When wurtzite ZnO doped with Si (2.08% of cation sites), charge-compensated by cation vacancies (2.08% of cation sites) (stress-free, Zn₄₆SiO₄₈ SQS supercell, one configuration) is calculated with DFT (PBEsol) (remark: not checked against measurements), the static permittivity perpendicular to c (at fixed strain) is 10.17 and the static permittivity along c (at fixed strain) is 11.12. We ran DFT-LDA on wurtzite AlN with Li on 12.5% of the cation sites and Si on 25% of the cation sites (stress-free, one quasi-random Al30Si12Li6N48 cell) and found that its static permittivity perpendicular to c (at fixed strain) is 8.57 and its static permittivity along c (at fixed strain) is 10.28. When wurtzite AlN with Li on 2.08% of the cation sites and Ti on 4.17% of the cation sites (stress-free, one quasi-random Al45Ti2LiN48 cell) is calculated with DFT (r2SCAN), the static permittivity perpendicular to c (at fixed strain) is 8.19 and the static permittivity along c (at fixed strain) is 9.92. We ran hybrid DFT (HSE06) on In-Y co-doped wurtzite AlN with 4.17% In and 4.17% Y on the cation sites (stress-free, Al₄₄In₂Y₂N₄₈ SQS supercell, one configuration) and found that its static permittivity perpendicular to c (at fixed strain) is 8.19 and its static permittivity along c (at fixed strain) is 9.78. When wurtzite Al0.75Sc0.25N with La on 16.7% of the cation sites ((0001) film at -2% biaxial strain, one quasi-random Al28Sc12La8N48 cell) is calculated with r²SCAN+rVV10 (remark: not checked against measurements), the static permittivity perpendicular to c (at fixed strain) is 12.85 and the static permittivity along c (at fixed strain) is 15.38. We ran DFT (PBEsol) on wurtzite-structure Al₀.₆₇Sc₀.₃₃N with 4.17% of its cation sites occupied by La (stress-free, Al₃₀Sc₁₆La₂N₄₈ SQS supercell, one configuration) and found that its static permittivity perpendicular to c (at fixed strain) is 10.94 and its static permittivity along c (at fixed strain) is 15.42. We ran DFT (r2SCAN) on wurtzite GaN with Mg on 8.33% of the cation sites and Nb on 4.17% of the cation sites (stress-free, one quasi-random Ga42Mg4Nb2N48 cell) (remark: not checked against measurements) and found that its static permittivity perpendicular to c (at fixed strain) is 10.05 and its static permittivity along c (at fixed strain) is 11.29. We ran r²SCAN+rVV10 on wurtzite-structure AlN with 8.33% of its cation sites occupied by Lu (stress-free, Al₄₄Lu₄N₄₈ SQS supercell, one configuration) and found that its static permittivity perpendicular to c (at fixed strain) is 8.18 and its static permittivity along c (at fixed strain) is 9.93.